Calculated properties

[WC] NiFe₃ (Cmmm): density of states within about 0.2 eV of the Fermi level = 1.075 states/eV per atom, mean Fermi velocity = 2.820 10⁵ m/s, spin polarisation near the Fermi level = -17.37 %, largest spin moment on one atom = 2.505 μB